Computed values

Q: What does MEAM (force field) give for the (110) surface of Co in Fm-3m (12.4 Å film)?
A: The specific surface energy is 2.25 J/m2.
In the lab, Co (Fm-3m) shows a mean surface energy of 2.282 J/m² (high temperature, near melting point).

Q: What does revPBE give for the (0001) surface of AuAg2 in P-3m1 (14.5 Å film)?
A: The specific surface energy is 0.80 J/m2.

Q: What does SevenNet-l3i5 (machine-learned potential) give for the (110) surface of rock-salt ZnO in Fm-3m (9.2 Å film)?
A: The specific surface energy is 1.33 J/m2.

Q: What does PBE give for the (110) surface of Cs3K2Cl5 in P4/mmm (11.5 Å film)?
A: The specific surface energy is 0.13 J/m2.

Q: What does PBEsol give for the (11-20) surface of VSiC2 in P3m1 (6.2 Å film)?
A: The specific surface energy is 2.44 J/m2.

Task: estimate the PBEsol result for the (010) surface of Ti2SiGe in P21/m (5.4 Å film).
Answer: specific surface energy 1.90 J/m2

Task: estimate the revPBE+D3(BJ) result for a rock salt SrS(110) slab in Fm-3m (12.7 Å thin film).
Answer: specific surface energy 1.14 J/m2

Task: estimate the r2SCAN+rVV10 result for a zinc blende AlAs(110) slab (10.1 Å thin film) (remark: doubtful: it includes the strain energy of another functional's geometry).
Answer: specific surface energy 0.98 J/m2